Computed values

## otherwise Cl-covered Ge(001)-2×1, reaction Ge2H6(g) → Ge2H5* + H* (dissociative adsorption) at the two atoms of one dimer (bare Ge and bare Ge), 2.56 nm² cell
transition-state theory on HSE06-D3(BJ)//r2SCAN+rVV10 results
remark: r2SCAN+rVV10 missed its lab check on barriers
base-10 logarithm of the per-site rate (s⁻¹, per free site) of barrier crossing from the gas at 1 Torr and 400 °C: 4.4
base-10 logarithm of the per-site rate (s⁻¹, per free site) of barrier crossing from the gas at 1 Torr and 500 °C: 4.0
common logarithm of the rate constant in s⁻¹ for the adsorbed reactant to cross the barrier at 300 °C: 7.6
common logarithm of the rate constant in s⁻¹ for the adsorbed reactant to cross the barrier at 400 °C: 8.3
common logarithm of the rate constant in s⁻¹ for the adsorbed reactant to cross the barrier at 500 °C: 8.9

## AlN (aluminium nitride), (Ti$_\text{Al}$ + Y$_\text{Al}$) complex, charge-state-specific ground-state geometry
hybrid DFT (HSE06) results
remark: not checked against measurements
defect relaxation volume for q = 0: 16.7 Å3
slope of the defect formation energy versus biaxial strain in the (001) plane (tensile positive) for charge state 0: -464 meV/%
strain derivative of the defect formation energy for uniaxial stress along [100] (tensile strain positive), charge state 0, minimum over defect orientations: -176 meV/%
strain sensitivity of the defect formation energy under [100] uniaxial tensile stress, signed maximum over orientations (q = 0): -159 meV/%

## trimethylsilylated α-cristobalite SiO$_{2}$(101) (2.4 OSiMe3/nm², 2.4 OH/nm²), Cl atom (in Cl2OS; bonded to S; Cl-S 2.43 Å) of reacted SOCl2 (turned into CH3Cl2OS (with CH3 from the slab, on Si)), adsorbate coverage of 0.61 per nm²
r2SCAN ΔSCF on r2SCAN+rVV10 geometries results
remark: its lab check passed, but had no case like this; one of several forms of this termination; other products may be lower
BE(Cl 2p3/2) relative to E$_{vac}$ of the surface prior to adsorption (single-line experimental calibration): 201.98 eV

## a-In-Ga-O (cation ratio In:Ga = 2:1), In atom (bonded to 5 O; 3.59 Å from the defect) at an O vacancy (charge 0; the missing O was bonded to 2 In and 1 Ga; nearest metals In at 1.9 Å, In at 2.1 Å, Ga at 2.2 Å, In at 3.6 Å and In at 3.6 Å)
DFT (r2SCAN) results
remark: such values missed their lab check, which had only other elements; a learned potential made the glass; it may ionize in a larger cell
¹¹⁵In NQCC (C_Q): -264 MHz
EFG asymmetry parameter η: 0.85

## ZrN [Fm-3m], under a constant hydrostatic pressure of 8 GPa, in tension along [111], other stresses relaxed, stress and strain counted from the hydrostatic state
DFT (r2SCAN) results
remark: past the first instability in r2SCAN
minimum phonon frequency over q-points commensurate with a small supercell at a tensile strain of 22.5% (excluding acoustic modes at Γ, imaginary given as negative): -2.78 THz
minimum phonon frequency over q-points commensurate with a small supercell at a tensile strain of 25% (excluding acoustic modes at Γ, imaginary given as negative): -5.01 THz
minimum phonon frequency over q-points commensurate with a small supercell at a tensile strain of 37.5% (excluding acoustic modes at Γ, imaginary given as negative): -11.13 THz

## ordered Hf$_{0.5}$Zr$_{0.5}$O$_{2}$ [#7], (Ta$_\text{Hf}$ + H$_\text{i}$) complex, atomically ordered alloy, global-minimum geometry for each charge state q
hybrid DFT (HSE06) results
remark: the supercell may bias an open shell's anisotropy; not checked against measurements
biaxial strain coefficient of the formation energy ((001) plane, tensile strain positive) in charge state -1, Fermi energy at the valence-band maximum: 54 meV/%
linear coefficient of E$_{f}$(ε) for uniaxial stress in the [100] direction, ε > 0 in tension, charge state -1, ε$_{F}$ at the VBM: 46 meV/%

## BN [F-43m], interstitial Co, in the lowest form on its migration path
hybrid DFT (HSE06) results
remark: a rival form or path lies close; not checked against measurements
one third of the trace of the isotropic elastic dipole tensor, Tr(P)/3, in the +1 charge state with the Fermi energy at the valence-band edge (positive if the defect expands the lattice): 34.9 eV

## uncovered (111) face of rhodium, C atom (in C8H13Pt; bonded to 3 H and Pt; C-Pt 2.05 Å) of the adsorbed product of the step Pt(MeCp)Me3 → Pt(MeCp)Me2* + Me*, adsorbate coverage of 1.01 per nm²
r2SCAN ΔSCF on r2SCAN+rVV10 geometries results
remark: not checked against measurements; the product may have lower forms; a charge-transfer final state, so the main line may lie higher
C 1s BE shift (adsorbate-free surface WF added, ref. C bonded to 3 H and Pt in MeCpPtMe3 gas): -0.72 eV
final-state (screening) part of the C 1s shift (relative to C bonded to 3 H and Pt in gaseous Pt(MeCp)Me3, after adding the adsorbate-free surface's work function): -1.83 eV

## the reaction Co(CH2CHCH2)(CO)3(g) + 2 SiH3N(CH3)2(g) → CoSi2(s) + CH3CHCH2(g) + 2 CH3NCH2(g) + 3 CO(g) + 7/2 H2(g)
ωB97M(2) with measured sublimation enthalpies and rev-vdW-DF2's formation energy of the solid results
remark: the same calculation in ωB97M-V missed its lab check
heat of reaction at 298 K (ΔH): 4.38 eV

## a-Ga-Zn-O (cation ratio Ga:Zn = 5:1), Ga atom (bonded to 5 O; 3.61 Å from the defect) at an O vacancy (charge +2; the missing O was bonded to 2 Ga and 2 Zn; nearest metals Ga at 2.2 Å, Ga at 2.4 Å, Zn at 2.5 Å, Zn at 2.8 Å and Ga at 3.4 Å)
DFT (r2SCAN) results
remark: such values missed their lab check; a learned potential made the glass
⁷¹Ga C_Q: 18.5 MHz
EFG asymmetry parameter η: 0.68

## HfC (hafnium(IV) carbide) [#225], Ag$_\text{Hf}$ center
RPBE on r2SCAN geometries results
remark: not checked against measurements
solution energy of Ag relative to bulk Ag and bulk Hf: 7.33 eV

## gaseous SiEt(NMe2), name: (dimethylamido)(ethyl)silicon
binary-encounter-Bethe (BEB) theory on G0W0 levels//ωB97X-D3(BJ) results
remark: this method missed its lab check
maximum total electron-impact ionization cross section: 18.6 Å²

## SiC (carborundum) [#186], substitutional C on the Si site at the Si-core 90° Shockley partial in the basal plane, 4H polytype, Burgers vector 1/3⟨1-100⟩, line along ⟨11-20⟩, glide plane (0001), core structure: glide set, with the single-period reconstruction, one defect per 12.3 Å of line
DFT (r2SCAN) results
remark: this method missed its lab check in Si
binding energy to the dislocation (positive = attractive) at a Fermi level 0.51 eV above the VBM: 2.11 eV
binding energy to the dislocation (positive = attractive) at a Fermi level 2.07 eV above the VBM: 1.20 eV

## amorphous In-Ga-Zn oxide (In:Ga:Zn = 5:1:3), In atom (neighbours O at 2.02, 2.09, 2.24 and 2.28 Å; nearest metal Zn at 3.17 Å; 1.91 Å from the defect) at an O vacancy with one H 2.3 Å away (charge 0; as H on metal; the missing O was bonded to 3 In and 1 Zn; the metals nearest to the vacant site are In at 1.9 Å, In at 2.0 Å, In at 2.7 Å, Zn at 2.7 Å and In at 3.4 Å)
LAK on r2SCAN geometries results
remark: a learned potential made the glass; the structure isn't a minimum in HSE06; this form is never the stable one in HSE06
s-projected atomic spin population (PAW sphere): 0.040 electrons
p-orbital spin population in the atom's PAW sphere: 0.055 electrons
d spin density integrated over the atom's PAW sphere: 0.014 electrons

## beta-Ga2O3 [C2/m], Os on Ga's site, charge +2, spin 3/2, on the Ga site with 6 O at a mean 2.00 Å, about Cs symmetry, nucleus: Ga with 6 O at 1.90 to 2.19 Å, 3.14 Å from the atom with the most spin, mean of 2 alike
DD-PBE0 on HSE06 geometries results
atomic spin population (Voronoi partitioning): 0.010 electrons

## a-In–Ga–Zn–O with cation ratio In:Ga:Zn = 4:1:1, O atom (bonded to 3 In and 1 Ga; 3.75 Å from the defect) at an O vacancy with one H 3.6 Å away (charge -1; as H on metal; the missing O was bonded to 2 In, 1 Ga and 1 Zn; the metals nearest to the vacant site are Zn at 1.8 Å, In at 1.8 Å, Zn at 2.5 Å, In at 2.7 Å and In at 3.5 Å)
DFT (r2SCAN) results
remark: not checked against measurements; a learned potential made the glass; it may ionize in a larger cell; metals trap two of the electrons, and in HSE06 such forms are almost never as stable as charge +1; without the cell's charged background, about 0.2 eV higher per unit of positive charge; with the core hole its sign may differ
initial-state contribution to the O 1s binding energy shift from the average over O atoms in the defect-free film: 0.05 eV
defect-induced initial-state shift in the O 1s binding energy of the same atom: 0.09 eV